{"formula": "B₃InN₄", "sg": "Pmm2", "xc": "PET-OMat-S (machine-learned potential)", "remark": "doubtful: it includes the strain energy of another functional's geometry", "ΔH_f [eV/atom]": -0.1}
{"formula": "AlO₆TiY₂", "sg": "P4/mmm", "xc": "MACE-MPA-0 (machine-learned potential)", "ΔH_f [eV/atom]": -3.2}
{"formula": "Hf8Mo4CN3", "sg": "P-3m1", "xc": "PBEsol", "ΔH_f [eV/atom]": -0.7}
{"formula": "Se₇TeZn₈", "sg": "R3m", "xc": "LDA", "remark": "doubtful: it includes the strain energy of another functional's geometry", "ΔH_f [eV/atom]": -0.5}